First-principles data

Crystal, System, Functional, Remark, Result
W on Ga's site near the interface of amorphous Al2O3 on β-Ga2O3(-201), 0.3 Å into β-Ga2O3 from interface 1, HISS, one site in one model, charge transition level (CTL) +3/+2 with the β-Ga2O3 VBM set to zero 3.17 eV; charge transition level (CTL) +2/+1 with the β-Ga2O3 VBM set to zero 4.07 eV
V_O–H pair near the amorphous SiO2/β-Ga2O3(-201) heterointerface, 1.0 Å into β-Ga2O3 from interface 1, HSE06, one site in one model; one charge is only metastable; the passivant doesn't stay bonded at the defect; its depth differs with its charge; this method missed its lab check, charge transition level (CTL) +1/0 with the β-Ga2O3 VBM set to zero 5.03 eV; charge transition level (CTL) +1/-1 with the β-Ga2O3 VBM set to zero 4.69 eV